Calculated properties

| compound | system | theory | remark | result |
|---|---|---|---|---|
| a-SiO2 | one triplet O2 molecule, most favorable site in one cell, center to nearest glass atom 3.11 Å before insertion, shortest contact after insertion 3.08 Å for O–O | r2SCAN+rVV10 | not checked against measurements; a learned potential made the glass; the search can miss sites where the gas takes an electron or reacts | insertion energy (from the gas phase, negative when bound) -0.31 eV; zero-point energy (ZPE) contribution to the energy of solution 0.02 eV |
| an N dangling bond (backed by two Si and one Ga) near the interface of Si3N4 on the polar faces of Al0.25Ga0.75N | 1.1 Å into the amorphous Si3N4 from interface 1, the metal face, (0001), of Al0.25Ga0.75N against Si3N4, total charge 0, reaction: N-H + H′2 → N-H′ + HH′ | RPBE | one path at one site in one model; an end point may not be fully relaxed; the path dips below its start; not checked against measurements | energy change of the reaction (products minus reactants) -0.23 eV |
| baddeleyite-type hafnium(IV) oxide | point defect C_Hf, neutral, C relaxed off the site, like an interstitial beside a vacancy, 1e20 defects/cm³, axes a < b < c | HSE06 (partly with r2SCAN force constants) + T-matrix and Boltzmann transport | the same calculation in r2SCAN missed its lab check; the host's anharmonic force constants fit less well than usual | κL along a at 300 K 9.70 W/(m·K); lattice thermal conductivity along the b axis at 300 K 10.0 W/(m·K); κph (⊥ ab, T = 300 K) 8.50 W/(m·K) |
| amorphous InGaZnO4 (cooled at 3 K/ps) | In atom (bonded to 6 O; to 5 O without the defect; 2.88 Å from the defect) at interstitial H (charge -1; as a hydroxyl; nearest metals Ga at 2.4 Å, Zn at 2.6 Å, Ga at 2.6 Å, In at 2.7 Å and In at 2.9 Å) | HSE06 on r2SCAN geometries | such values missed their lab check, which had only other elements; a learned potential made the glass; metals trap two of the electrons, and in HSE06 such forms are almost never as stable as charge +1; includes a lasting rearrangement of the glass; the sign means little, as η is near 1 | ¹¹⁵In nuclear quadrupole coupling constant (C_Q) 87 MHz |
| Si(111), with one H on each top Si atom, then modified (added HCl: 3.5 per nm²) | recoil ejection of SiCl3 from the surface, kick along the outward normal to the group SiCl3 as a whole, which has 1 Si-Si bond to the surface and whose Si lies 1.10 Å below the highest atom, 1.15 nm² cell at 0 K, one trajectory after a recoil of 3.779 eV | r2SCAN molecular dynamics | - | max. displacement in the slab as the SiCl3 group gets clear 0.46 Å |
| gas-phase ligand exchange Rh(C2H4)2(acac) + Al(CH3)3 → Rh(C2H4)2(CH3) + Al(acac)(CH3)2 | acac: acetylacetonate | PW6B95-D3(BJ)//ωB97X-D3(BJ) | not checked against measurements; one step's saddle wasn't found in DFT; a far lower saddle may exist | TS enthalpy at 298 K relative to separated reactants (singlet pathway, step 2 of 2) -81.1 kJ/mol |
| one Pd atom on a free-standing octahedral (1T) PtS2 monolayer missing one S atom from the upper face and a nearest S atom from the lower face | - | RPBE on r2SCAN+rVV10 geometries | the same calculation in r2SCAN+rVV10 missed its lab check; the empty opening is metastable | binding energy at the global-minimum site with respect to the free atom, positive if bound 3.15 eV; saddle-point energy for permeation relative to the free atom -0.91 eV; energy at the most stable site relative to an adatom on the pristine sheet -1.45 eV; transition-state energy of through-layer migration, adatom on the pristine layer as reference 0.79 eV |
| wurtzite AlN alloyed with Ga and Gd at 16.7% and 16.7% of the cation sites, respectively | zero stress, one Al32Ga8Gd8N48 special quasirandom structure (SQS) | PBEsol | - | piezoelectrically stiffened longitudinal sound velocity along the c axis 7.82 km s⁻¹ |
| Sr in place of Hf paired with a vacancy of O at the 180° domain wall on (100) in polar orthorhombic (Pca21) HfO2 | with the tetragonal pattern reversed and the polar layers in register, charge 0, defect at (0, 0, 0) and (0.25, -0.25, 0.25) of the non-polar parent's cell, 3-fold O site, one defect per 51 Å² of wall, wall moving with oxygen crossing the cation plane | HSE06 on r2SCAN+rVV10 geometries | not checked against measurements; the wall slides freely from some places; the top may be too high, as the path runs back on itself | overall energy barrier for the domain wall to pass the defect, easier direction 1.544 eV; highest overall energy barrier for domain-wall motion past the defect in the harder direction 1.556 eV |
| *CH3C(O)CHCHCHC → *CH2C(O)CHCHCHC + *H over Rh(211) | - | RPBE//rev-vdW-DF2 | not checked against measurements | surface reaction energy ΔE, each adsorbate in its own cell 0.35 eV |
| Zr(OEt)4 adsorbed on bare Cu(111) | adsorbed as the whole molecule, 0.67 per square nanometre | rev-vdW-DF2 | - | minimum Zr-Cu distance between adsorbate Zr and surface Cu 2.98 Å |
| gaseous NiF3⁺ | quintet, cation of: nickel trifluoride | PBE0-D3(BJ)//ωB97X-D3(BJ) | the triplet is spin-contaminated, so the true gap may differ much; a ground state's spin is unsure | Eel(S = 1) − Eel(S = 2) 0.07 eV |